| compound | symmetry | theory | result |
|---|---|---|---|
| Ni2Pd3Pt | C2/m | DFT (r2SCAN) | average volume of nickel atoms by Bader partitioning 10.6 Å³; average volume of palladium atoms by Bader partitioning 14.9 Å³; average volume of platinum atoms by Bader partitioning 16.8 Å³ |
| Gd2USe5 | Pnma | DFT (r2SCAN) | average volume of gadolinium atoms by Bader partitioning 17.7 Å³; average volume of uranium atoms by Bader partitioning 19.9 Å³; average volume of selenium atoms by Bader partitioning 29.1 Å³ |
| Ca3Pt9B2As | P-3m1 | DFT (r2SCAN) | average volume of calcium atoms by Bader partitioning 12.5 Å³; average volume of platinum atoms by Bader partitioning 21.3 Å³; average volume of boron atoms by Bader partitioning 5.5 Å³; average volume of arsenic atoms by Bader partitioning 16.0 Å³ |
| Er4Pt9Al24 | P-1 | DFT (r2SCAN) | average volume of erbium atoms by Bader partitioning 16.1 Å³; average volume of platinum atoms by Bader partitioning 37.9 Å³; average volume of aluminum atoms by Bader partitioning 8.9 Å³ |
| Ca2Ge3 | Cmcm | DFT (r2SCAN) | average volume of calcium atoms by Bader partitioning 15.1 Å³; average volume of germanium atoms by Bader partitioning 30.1 Å³ |
| YbThSi2O7 | C2 | DFT (r2SCAN) | average volume of ytterbium atoms by Bader partitioning 15.3 Å³; average volume of thorium atoms by Bader partitioning 19.1 Å³; average volume of silicon atoms by Bader partitioning 2.8 Å³; average volume of oxygen atoms by Bader partitioning 16.1 Å³ |
| Hf2Rh6B | Fm-3m | DFT (r2SCAN) | average volume of hafnium atoms by Bader partitioning 12.2 Å³; average volume of rhodium atoms by Bader partitioning 16.2 Å³; average volume of boron atoms by Bader partitioning 5.5 Å³ |
| Na4Mn2(P2O7)F6 | P2/c | r²SCAN+U | average volume of sodium atoms by Bader partitioning 8.6 Å³; average volume of manganese atoms by Bader partitioning 7.7 Å³; average volume of phosphorus atoms by Bader partitioning 2.8 Å³; average volume of oxygen atoms by Bader partitioning 15.5 Å³; average volume of fluorine atoms by Bader partitioning 15.2 Å³ |
| CoPd2 | Immm | DFT (r2SCAN) | average volume of cobalt atoms by Bader partitioning 11.0 Å³; average volume of palladium atoms by Bader partitioning 15.3 Å³ |
| YSc2HfN4 | P2/m | DFT (r2SCAN) | average volume of yttrium atoms by Bader partitioning 11.9 Å³; average volume of scandium atoms by Bader partitioning 9.1 Å³; average volume of hafnium atoms by Bader partitioning 11.2 Å³; average volume of nitrogen atoms by Bader partitioning 14.0 Å³ |
| Ca5Au5Zn2 | C2/m | DFT (r2SCAN) | average volume of calcium atoms by Bader partitioning 14.5 Å³; average volume of gold atoms by Bader partitioning 34.5 Å³; average volume of zinc atoms by Bader partitioning 19.3 Å³ |
| Y2Mn2Co15 | R-3m | DFT (r2SCAN) | average volume of yttrium atoms by Bader partitioning 14.1 Å³; average volume of manganese atoms by Bader partitioning 11.4 Å³; average volume of cobalt atoms by Bader partitioning 12.9 Å³ |